- In2Al5As7 (R3m): PET-MAD-S 1.6 (machine-learned potential) cell volume per atom 24.4 Å^3/atom
- B1 baria, under 2 GPa pressure: DFT (PBEsol) cell volume per atom 20.2 Å^3/atom